Simulation summary

At the rev-vdW-DF2 level, a 2D form of B$_3$P$_2$N (Cmcm) (thickness 1 layer) shows a mean distance to the nearest neighbour of 1.596 Å, a height between the outermost atoms of 0.000 Å and a lattice constant a of 5.166 Å.
According to PBE, a (010) slab of MoTi (Cmmm) (slab thickness = 21.0 Å) has a mean distance to the nearest neighbour of 2.678 Å, a distance between the film's outermost nuclei of 18.64 Å and a shortest distance between two atoms of 2.676 Å.
According to PBEsol, a (111) thin film of Zr$_3$Mg (about 10 Å thick, with scandium in place of the outermost magnesium) has a mean distance to the nearest neighbour of 2.985 Å, a height between the outermost atoms of 8.236 Å and a distance from a replaced site to the nearest atom of the rest of the film of 3.159 Å.
At the PBE level, a (100) slab of NiPtFe (Imm2) (slab thickness = 4.0 Å) shows a mean distance to the nearest neighbour of 2.468 Å, a distance between the film's outermost nuclei of 2.690 Å and a shortest distance between two atoms of 2.356 Å.